Computed values

a learned potential (on structures that it relaxed and DFT didn't) gives NiV2O6 [C2/m] (ion: O, by: vacancy, directions: 1) an O vacancy migration barrier along the lowest-energy path (machine-learning potential) of 1.24 eV.